DFT results

transition-state theory on HSE06-D3(BJ)//r2SCAN+rVV10 predicts that the reaction C3H9OSi* + H2O → C3H10OSi + OH* at a full inhibitor layer of (diethylamino)trimethylsilane (bound by SiMe3(NEt2) + H* → SiC3H9* + C4H11N; 2.5 per nm²) on a-HfO2 (6.7 OH/nm²) (1.19 nm² supercell, gas pressure 10 Pa) (remark: r2SCAN+rVV10 missed its lab check on layers' densities and losses; one patch of a glass that a learned potential made) has an Arrhenius activation energy of the surface reaction starting from the adsorbed state at 250 °C of 0.83 eV, a log k (base 10, k in s⁻¹) for the surface reaction from the adsorbed state at 250 °C of 4.0, a log k_b (base 10, backward reaction, s⁻¹) at 250 °C of 12.3 and a log10 γ (γ = reaction probability per collision) at 250 °C of -5.3.
r2SCAN+rVV10 predicts that the reaction N-H* + Hf(MeCp)2Me(OMe) → N-Hf(MeCp)2Me* + MeOH (Hf(MeCp)2Me(OMe) = methoxo(methyl)bis(methylcyclopentadienyl)hafnium) at a full inhibitor layer of acetic acid (bound by AcOH + NH2* → C2H3O2* + NH3; 4.3 per nm²) on amorphous Si3N4 with 4.3×10¹⁴ cm⁻² NH2 and 4.3×10¹⁴ cm⁻² NH (lateral cell area: 1.16 nm²) (remark: not checked against measurements; a spectator ligand has slipped on or left its metal; its edge-sharing tetrahedra may be unusually reactive; one patch of a glass that a learned potential made; the slab has a lower form) has a transition-state level, with the zero of energy at the separated reactants of 1.51 eV, an activation energy from the adsorbed state of 2.37 eV, a ΔE_TS, inhibited minus uninhibited surface, each at its best site of 1.59 eV, a ΔE, separated reactants → adsorbed products of 1.12 eV and a net reaction energy with reactants and products at infinite separation of 1.98 eV.
r2SCAN meta-GGA predicts that P-for-Si substitution at the (113) twin interface in TiSi2 with the C54 structure (substituting on the most compressed Si site, one solute atom per 0.72 nm², with a the shortest axis and c the longest) (remark: not checked against measurements) has an E_seg relative to a substitutional site in bulk TiSi2 (negative if bound) of -0.20 eV.
r2SCAN meta-GGA predicts that Ru in P63/mmc (in tension along [0001], other stresses relaxed) (remark: not checked against measurements; approximate; only a few wavevectors were tested) has a σ_true at first loss of stability (by phonon softening) of 34.7 GPa and a tensile engineering strain at first instability of 7.2 %.
r2SCAN meta-GGA gives wurtzite AlN with 33.3% Sc on the cation sublattice ((0001) growth plane, +2% biaxial strain, disorder represented by a single quasi-random Al32Sc16N48 supercell) (remark: the same calculation in r2SCAN+rVV10 missed its lab check) a thickness-extensional coupling factor squared, k_t² of 31.6 %.
r2SCAN + spin-orbit coupling predicts that hexagonal La3ZrSb5 in P6_3/mcm, no. 193 (structure optimized with r2SCAN) (remark: without dispersion, so weakly bound layers or chains may lie too far apart) has an average Fermi velocity of 6.44 ×10⁵ m/s.
ωB97M-V//ωB97X-D3(BJ) predicts that the H⁻ + SiO(OH) dissociation channel of isolated Si(O)H(OH)⁻ (remark: not checked against measurements) has a dissociation energy at 0 K of 3.45 eV.
r2SCAN-D4//ωB97X-D3(BJ) gives the ionizing collision of an electron with a free CaCl molecule yielding Ca + Cl⁺ + 2e (remark: not checked against measurements) a 0 K thermochemical threshold energy of 17.61 eV.
PBE0-D3(BJ) gives the gas-phase reaction Ca(mmp)2 → Ca(mmp) + mmp (mmp: 1-methoxy-2-methyl-2-propoxo) a min. d(Ca-O) to the dissociating ligand, reactant structure of 2.129 Å, a maximum Ca–O bond distance to the dissociating ligand in the undissociated reactant of 2.386 Å, a sum of Wiberg-Mayer bond orders to the leaving ligand of 0.37, an atoms-in-molecules (AIM) charge on the leaving ligand in the reactant of -0.81 e and an electronic dissociation energy to frozen fragments of 471 kJ mol⁻¹.
ωB97M-V//ωB97X-D3(BJ) gives the reaction SrBr2(g) + e⁻ → SrBr(g) + Br⁻(g) (remark: not checked against measurements) a 0 K thermochemical threshold energy of 1.10 eV.
scalar-relativistic r2SCAN gives the Br–Pb pair (neutral atoms, isolated) (lowest-energy electronic solution found, interaction potential in units of the bare nucleus–nucleus Coulomb energy) (remark: not checked against measurements) a screening function at r = 0.35 Å of 0.0832, a screening function at r = 0.4 Å of 0.0657, a screening function at r = 0.45 Å of 0.0522, a screening function at r = 0.5 Å of 0.0413, a screening function at r = 0.6 Å of 0.0268 and a screening function at r = 0.7 Å of 0.0183.
r2SCAN+rVV10 gives polar orthorhombic (Pca21) Hf0.5Zr0.5O2 with Ti on 6.25% of the cation sites ((001) film at +1% biaxial strain, one quasi-random Hf15Zr15Ti2O64 cell, uniform polarization reversal with oxygen crossing the cation planes, through Pbcm) a volume per cation site (TS) of 32.75 Å3 and a theoretical electronic band gap (at the transition state) of 3.38 eV.
r2SCAN meta-GGA predicts that an O atom (bonded to 2 Ga and 1 Zn; 2.71 Å from the defect) at interstitial H (charge -1; as H on metal; nearest metals Ga at 1.6 Å, Ga at 2.1 Å, Ga at 3.0 Å, Ga at 3.1 Å and Zn at 3.3 Å) in amorphous Ga-Zn oxide (Ga:Zn = 5:1) (remark: not checked against measurements; a learned potential made the glass; usually not the lowest form at this charge; includes a lasting rearrangement of the glass; without the cell's charged background, about 0.2 eV higher per unit of positive charge; with the core hole its sign may differ) has an initial-state O 1s core-level binding energy shift relative to the O average in the defect-free film of 0.29 eV and an O 1s binding energy shift in the initial-state approximation, relative to the same atom without the defect of 0.16 eV.
ωB97M-V//ωB97X-D3(BJ) predicts that gaseous TaF4(NMe3) (name: tetrafluoro(trimethylamine)tantalum) (remark: not checked against measurements) has an adiabatic IP of 6.16 eV.
r2SCAN+rVV10//rev-vdW-DF2 gives the reaction Ti(NH2)CpCl2* → TiCpCl2* + NH2* on N/Ti-terminated TiN(100) (remark: the same calculation in rev-vdW-DF2 missed its lab check) a forward activation barrier from the adsorbed reactant of 0.83 eV.
harmonic transition-state theory on r2SCAN+rVV10//rev-vdW-DF2 gives the reaction CH3C(CH2)(CH3)N* → CH3C(CH3)N* + CH2* on Si-terminated TaSi2(10-12) (remark: the same calculation in rev-vdW-DF2 missed its lab check on barriers; the barrier may be far too high, as the path may not begin at the reactant's lowest pose) a log10(k_f/s⁻¹) at 200 °C of -0.8, a log10(k_f/s⁻¹) at 300 °C of 1.7 and a log10(k_f/s⁻¹) at 400 °C of 3.5.
r2SCAN meta-GGA predicts that an O atom (bonded to 3 In and 1 Zn; 3.99 Å from the defect) at interstitial H (charge -1; as H on metal; nearest metals In at 1.8 Å, In at 1.9 Å, Zn at 2.9 Å, In at 3.0 Å and Zn at 3.4 Å) in amorphous In-Zn oxide (In:Zn = 2:1) (remark: not checked against measurements; a learned potential made the glass; usually not the lowest form at this charge; without the cell's charged background, about 0.2 eV higher per unit of positive charge; with the core hole its sign may differ) has an initial-state O 1s core-level binding energy shift relative to the O average in the defect-free film of 0.28 eV and an O 1s binding energy shift in the initial-state approximation, relative to the same atom without the defect of -0.02 eV.
transition-state theory on r2SCAN+rVV10 predicts that MoOCl4 adsorbed on a full inhibitor layer of (dimethylamino)trimethylsilane (bound by SiMe3(NMe2) → SiC5H14N* + ½ H2; 2.0 per nm²) on bare W(110) (1.48 nm² cell) (remark: not checked against measurements; the inhibitors move aside, over an unknown barrier; with estimated vibrations) has an Arrhenius activation energy for molecular desorption (400 °C) of 4.61 eV, a log10 of the prefactor of molecular desorption in s⁻¹ at 400 °C of 18.0, a 250 °C rate constant for desorption as the intact molecule, as log10(k/s⁻¹) of -26.4, a 400 °C rate constant for desorption as the intact molecule, as log10(k/s⁻¹) of -16.5 and a 550 °C rate constant for desorption as the intact molecule, as log10(k/s⁻¹) of -10.3.
r2SCAN with HSE06 band edges predicts that Cr_i in monoclinic InAl7N8 in Cm, no. 8 (chemically ordered alloy, μ_Cr − μ_Cr(element) = -1.55 eV) (remark: a lower state may be missing; an unsure finite-size correction; not checked against measurements) has a defect formation energy of the +4 charge state for E_F at the valence band edge of 0.07 eV, a defect formation energy of the +3 charge state for E_F at the valence band edge of -0.56 eV, a defect formation energy of the +2 charge state for E_F at the valence band edge of 1.61 eV and an E_form (E_F at midgap) of 6.15 eV.
DD-RSH-CAM predicts that In_Ti in anatase TiO2 (remark: this method missed its lab check on levels) has a zero-phonon line energy E_ZPL for capture of an electron by the defect with charge 0 of 2.93 eV, a Franck–Condon relaxation energy on electron trapping by the 0 charge state of 1.49 eV, a ⟨ħω⟩ (e⁻ capture, initial q = 0) of 59 meV, a lower-bound estimate of the Huang–Rhys parameter S for electron trapping in charge state 0 of 25.4, a classical NMP barrier (e⁻ capture, initial charge state 0) of 0.35 eV and a photoluminescence peak energy for radiative recombination of a conduction-band electron with the defect in charge state 0 of 1.44 eV.
RPBE//r2SCAN+rVV10 predicts that the etch step (*O)2SiF2 + HF(g) → (*O)SiF3 + *OH (HF breaking the Si-O back bond, with a neighbouring group of the surface as the proton's relay; once the site has reacted with 1 HF) on a-SiO2 with 4.1 OH/nm² (Si site with initial d(Si–F) = 1.57, 1.57 Å and d(Si–O) = 1.61, 1.61 Å, 1.45 nm² supercell) (remark: not checked against measurements; one patch of a glass that a learned potential made; one site of one small amorphous model; the surface is metastable, as it has a lower form) has an E_ads of the reactant prior to reaction (more negative = stronger binding) of -0.40 eV and a ΔE_rxn (separated reactants → product) of -0.39 eV.
detailed balance with unit sticking on RPBE//rev-vdW-DF2 predicts that WO2F adsorbed on Si-terminated t-WSi2(112) (remark: the same calculation in rev-vdW-DF2 missed its lab check on binding energies) has a log10(k_des/s⁻¹) at 200 °C of -17.5, a log10(k_des/s⁻¹) at 300 °C of -11.2 and a log10(k_des/s⁻¹) at 400 °C of -6.8.
rev-vdW-DF2 gives the decomposition of adsorbed Mo(HCl)N to adsorbed MoN and HCl over the Mo/N-terminated (001) surface of β-Mo2N a Mo-Cl separation at the saddle point for the dissociating bond of 3.21 Å, an imaginary frequency of the transition state (magnitude, rigid slab) of 71 1/cm, a transition-state net Bader charge of the adsorbate of -0.60 e and a ZPE correction to the forward barrier of -0.02 eV.
HSE06 on r2SCAN geometries gives the anti-phase boundary on the (110) plane in cubic ZnSe in F-43m, no. 216 (periodic faults 30 Å apart, after lateral sliding from ideal registry, at −3% strain along the plane normal, accounting for work done against the constant load) (remark: not checked against measurements) a theoretical bandgap narrowing of 1.097 eV, a valence-band offset relative to the perfect crystal (positive when the edge is higher) of 0.782 eV, an E_CBM − E_CBM(perfect crystal) of -0.315 eV and a theoretical E_g without the fault of 2.417 eV.